Mo3Ga2B2 [Immm] / optPBE-vdW (remark: doubtful: it includes the strain energy of another functional's geometry) / mixing energy relative to Mo3B4 and Mo3Ga4 in the Immm structure: 285.0 meV atom⁻¹